## low-density amorphous InGaZnO4 (5.53 g/cm³), O atom (bonded to 1 In and 2 Ga at 1.85 to 2.26 Å), pristine structure from quench run 6
HSE06 on r²SCAN geometries results
remark: such values missed their lab check; a learned potential made the glass
electric quadrupole coupling constant C_Q of the O-17 nucleus: 5.89 MHz